r2SCAN + spin-orbit coupling gives free holes in rhombohedral sodium niobate (R3c) a peak thermoelectric power factor per relaxation time at 300 K of 40 ×10¹⁰ W/(m K² s), a peak thermoelectric power factor per relaxation time at 600 K of 65 ×10¹⁰ W/(m K² s) and a peak thermoelectric power factor per relaxation time at 900 K of 77 ×10¹⁰ W/(m K² s).